At the HSE06 level, a Ga atom (bonded to 4 O at 1.80 to 1.93 Å; 3.7 Å from the defect's centre; 0.9 Å into the amorphous HfO2 from the interface) at N on O's site with added H (charge +6; 1.2 Å into the amorphous In3GaZn2O8 from the interface) in a stack of HfO₂ on In₃GaZn₂O₈ (both amorphous) (remark: one small model of the interface; includes a wider rearrangement of the stack; atoms move off their sites) shows an IAO partial charge on Ga in the ground state of 1.00 e.

According to HSE06, a Ga atom (bonded to 4 O at 1.82 to 1.88 Å; 2.7 Å from the defect's centre; 5.8 Å into the amorphous InGaZnO4 from the other interface) at an O vacancy (charge +2; 6.5 Å into the amorphous InGaZnO4 from the interface) in a stack of amorphous HfO2 on amorphous InGaZnO4 (remark: one small model of the interface) has an IAO partial charge on Ga in the ground state of 1.13 e.

At the HSE06 level, a Ga atom (bonded to 1 O at 1.84 Å, 1 F at 1.87 Å and 2 As at 2.45 to 2.54 Å; bonded to the added F; 0.6 Å into the In0.5Ga0.5As from the interface) at a Ga dangling bond (backed by two As and one O) with added F (charge 0; at the interface) in a stack of Al2O3 on cation-terminated In0.5Ga0.5As(001) (remark: one small model of the interface; the alloy is an ordered stand-in) shows an IAO partial charge on Ga in the ground state of 0.75 e.

At the HSE06 level, a Ga atom (bonded to 3 N at 1.91 to 1.95 Å; 1.9 Å from the defect's centre; 3.5 Å into the GaN from the interface) at an N vacancy (charge +1; 4.4 Å into the GaN from the interface) in a stack of GaN(11̄00) with an overlayer of SiO₂ (remark: one small model of the interface) shows an IAO partial charge on Ga in the ground state of 0.67 e.